Simulation summary

When SiO2: α-quartz with 1 B and 2 N added, and 1 O and 1 Si removed, structure 080148 is calculated with PBEsol, the E − E_initial is -1.61 eV.
When Si: silicon with 1 C and 1 P added, and 3 Si removed, in charge state +1, structure 3ef9c8 is calculated with PBEsol, the E − E_initial is -0.28 eV.
When HfO2: the (−111) surface of monoclinic HfO2 with 1 C, 1 O and 2 H added, structure 4b04a5 is calculated with PBEsol, the E − E_initial is -3.63 eV.
When Al2O3: α-Al2O3 with 1 Mg and 2 H added, and 1 Al removed, in charge state +1, structure eb7d6f is calculated with PBEsol, the E − E_initial is -0.28 eV.
We ran PBEsol on Ge: the Ge(001) surface with 1 Cl, 1 Ge, 1 S and 2 H added, structure 7456bf and found that its E − E_initial is -0.19 eV.
We ran PBEsol on ZrO2: monoclinic ZrO2 with 3 C and 1 H added, and 2 O removed, in charge state +1, structure 0714e2 and found that its E − E_initial is -5.31 eV.
We ran PBEsol on GaN: GaN with 3 Be and 2 H added, and 3 Ga removed, in charge state −1, structure 667df3 and found that its E − E_initial is -0.39 eV.
We ran DFT (r2SCAN) on Cu: the Cu(111) surface with 1 Cu, 2 O and 1 S added, structure f76d63 and found that its E − E_initial is -1.19 eV.